First-principles data

Formula  Symmetry  Case  Theory  Remark  Result
Al4NiRhMo2  R-3m  external pressure of 8 GPa  revPBE  -  near-Fermi-level density of states (DOS, window half-width ≈ 0.2 eV) 1.075 states/eV per atom
MoVS4  P-6m2  +1.5% biaxial strain in the (0001) plane  PBE+D3(BJ)  -  near-Fermi-level density of states (DOS, window half-width ≈ 0.2 eV) 0.296 states/eV per atom; spin polarization near the Fermi level -48.16 %; largest single-site spin moment (m_max) 0.714 μ_B
Ru2LaNaO6  I-42m  -  RPBE  -  near-Fermi-level density of states (DOS, window half-width ≈ 0.2 eV) 0.519 states/eV per atom; spin polarization near the Fermi level -36.81 %; largest single-site spin moment (m_max) 1.277 μ_B
ReSeTe  P-6m2  -  GGA-PBEsol  -  near-Fermi-level density of states (DOS, window half-width ≈ 0.2 eV) 0.909 states/eV per atom; spin polarization near the Fermi level 11.13 %; largest single-site spin moment (m_max) 0.342 μ_B
SnAuCu2  Fm-3m  -  LAK  -  near-Fermi-level density of states (DOS, window half-width ≈ 0.2 eV) 0.240 states/eV per atom; average band velocity magnitude at E_F 12.14 10⁵ m/s
Mn2IrFe  Fm-3m  under uniaxial strain of -1% in the [001] direction  GGA-PBEsol  -  near-Fermi-level density of states (DOS, window half-width ≈ 0.2 eV) 0.952 states/eV per atom; average band velocity magnitude at E_F 2.940 10⁵ m/s; spin polarization near the Fermi level 80.35 %; largest single-site spin moment (m_max) 2.688 μ_B
Heusler InAg2Li  -  under uniaxial strain of +2% in the [111] direction  r²SCAN  -  near-Fermi-level density of states (DOS, window half-width ≈ 0.2 eV) 0.269 states/eV per atom; average band velocity magnitude at E_F 12.80 10⁵ m/s; elastic strain energy 2.240 meV/atom; σ (uniaxial, tension positive) 2.150 GPa
Ti2CN  Pmm2  ε_biax = -1.2% in the (100) plane  LDA  -  near-Fermi-level density of states (DOS, window half-width ≈ 0.2 eV) 0.765 states/eV per atom; average band velocity magnitude at E_F 2.319 10⁵ m/s
PtNiGeSi  P21/m  +2.25% shear strain between [001] and [010]  r²SCAN  -  near-Fermi-level density of states (DOS, window half-width ≈ 0.2 eV) 0.351 states/eV per atom
cubic perovskite barium bismuthate  -  starting from the Pm-3m structure  GGA-PBE  -  near-Fermi-level density of states (DOS, window half-width ≈ 0.2 eV) 0.172 states/eV per atom; relative energy E_rel (reference: Fm-3m structure) 0.89 meV/atom
tungsten telluride (WTe2)  -  sheet, +1% in-plane uniaxial strain perpendicular to the shortest lattice vector  GGA-PBE  -  near-Fermi-level density of states (DOS, window half-width ≈ 0.2 eV) 0.170 states/eV per atom; elastic strain energy 1.121 meV/atom; σ_2D (uniaxial, tensile positive) 1.052 N/m
TiIn  R-3m  -  GGA-PBE  -  near-Fermi-level density of states (DOS, window half-width ≈ 0.2 eV) 1.144 states/eV per atom; average band velocity magnitude at E_F 2.703 10⁵ m/s
VWS4  P-6m2  ε_biax = -3% in the (10-10) plane  PBE+D3(BJ)  -  near-Fermi-level density of states (DOS, window half-width ≈ 0.2 eV) 0.364 states/eV per atom; spin polarization near the Fermi level -30.64 %; largest single-site spin moment (m_max) 0.501 μ_B; elastic strain energy 15.60 meV/atom; average in-plane normal stress (+ tensile, − compressive) -5.298 GPa
O3-TiNaO2  -  at the lattice parameters of CuTiO2  PW91  -  near-Fermi-level density of states (DOS, window half-width ≈ 0.2 eV) 0.680 states/eV per atom; average band velocity magnitude at E_F 2.241 10⁵ m/s
ordered TiSi0.5Sn0.5  Pmmm  at the lattice parameters of Ti2SiGe  GGA-PBEsol  -  near-Fermi-level density of states (DOS, window half-width ≈ 0.2 eV) 0.602 states/eV per atom
Mg3SiSe  P3m1  -  LDA  -  near-Fermi-level density of states (DOS, window half-width ≈ 0.2 eV) 0.089 states/eV per atom
NiTlSb2  P-4m2  at the lattice parameters of TlAlSb2  vdW-DF-cx  -  near-Fermi-level density of states (DOS, window half-width ≈ 0.2 eV) 0.592 states/eV per atom; average band velocity magnitude at E_F 3.949 10⁵ m/s; Voigt–Reuss–Hill shear modulus 6.55 GPa; VRH Young's modulus 17.37 GPa; elastic modulus C11 49.40 GPa; elastic modulus C12 9.88 GPa
SnPbO2S  P4/mmm  -  RPBE  doubtful  near-Fermi-level density of states (DOS, window half-width ≈ 0.2 eV) 0.123 states/eV per atom
Al3Co3TaTi  Pmm2  -  LDA  -  near-Fermi-level density of states (DOS, window half-width ≈ 0.2 eV) 0.932 states/eV per atom
AlPd5I2  -  sheet, +1.5% in-plane uniaxial strain perpendicular to the shortest lattice vector  GGA-PBEsol  doubtful  near-Fermi-level density of states (DOS, window half-width ≈ 0.2 eV) 0.341 states/eV per atom
copper antimony diselenide (CuSbSe2)  P3m1  -  LDA  -  near-Fermi-level density of states (DOS, window half-width ≈ 0.2 eV) 0.528 states/eV per atom; average band velocity magnitude at E_F 4.072 10⁵ m/s
NiCo2Ge6  P-3m1  external pressure of 9 GPa  GGA-PBEsol  -  near-Fermi-level density of states (DOS, window half-width ≈ 0.2 eV) 0.259 states/eV per atom
SnMoS2Te2  -  sheet  PBE+rVV10L  -  near-Fermi-level density of states (DOS, window half-width ≈ 0.2 eV) 0.423 states/eV per atom
Co3Ir3MoTa  Amm2  ε_biax = +1.5% in the (010) plane  r²SCAN  -  near-Fermi-level density of states (DOS, window half-width ≈ 0.2 eV) 0.713 states/eV per atom
VSnSe4  P3m1  -  PBE+D3(BJ)  -  near-Fermi-level density of states (DOS, window half-width ≈ 0.2 eV) 0.422 states/eV per atom; spin polarization near the Fermi level 70.47 %; largest single-site spin moment (m_max) 1.270 μ_B
WReS4  -  sheet, +2% uniaxial strain in its plane, at right angles to a shortest lattice vector, other dimensions held  LDA  -  near-Fermi-level density of states (DOS, window half-width ≈ 0.2 eV) 0.450 states/eV per atom; elastic strain energy 2.889 meV/atom; σ_2D (uniaxial, tensile positive) 1.997 N/m
PtScMgSi  P63mc  under uniaxial strain of -4.5% in the [1-100] direction  GGA-PBEsol  -  near-Fermi-level density of states (DOS, window half-width ≈ 0.2 eV) 0.417 states/eV per atom; elastic strain energy 18.04 meV/atom; σ (uniaxial, tension positive) -6.742 GPa
MoWTaS6  -  sheet, ε_biax = +2.4% in plane  r2SCAN+SOC  -  near-Fermi-level density of states (DOS, window half-width ≈ 0.2 eV) 0.209 states/eV per atom; elastic strain energy 18.39 meV/atom; average in-plane stress σ_2D (+ tensile, − compressive) 3.859 N/m
HfTaC2  R-3m  -  optB88-vdW  -  near-Fermi-level density of states (DOS, window half-width ≈ 0.2 eV) 0.287 states/eV per atom; average band velocity magnitude at E_F 7.260 10⁵ m/s
niobium metal (Nb)  -  -  GGA-PBEsol  -  near-Fermi-level density of states (DOS, window half-width ≈ 0.2 eV) 1.478 states/eV per atom; average band velocity magnitude at E_F 5.738 10⁵ m/s
Ni3PtSi4  Pm  +2.25% shear deformation between [100] and [010]  rVV10  -  near-Fermi-level density of states (DOS, window half-width ≈ 0.2 eV) 0.325 states/eV per atom; elastic strain energy 1.998 meV/atom; σ_shear 2.141 GPa
V2STe2  P-6m2  -  r2SCAN+rVV10  doubtful: the average over energy may be far from the value at the Fermi level itself, and can even change the other way  near-Fermi-level density of states (DOS, window half-width ≈ 0.2 eV) 0.550 states/eV per atom